- gas-phase reaction Ti(SiMe3)(OMe)3 → Ti(OMe)3 + SiMe3: PBE0-D3(BJ) (remark: not checked against measurements) bond dissociation enthalpy at 298 K 189.2 kJ/mol, reaction entropy at 298 K and 1 bar 208 J/(mol K)
- gas-phase ion-pair formation e⁻ + InMe3(PMe3) → InMe3⁻ + PMe3⁺ + e⁻: B2GP-PLYP-D3(BJ)//ωB97X-D3(BJ) (remark: not checked against measurements) thermochemical threshold energy at 0 K 8.29 eV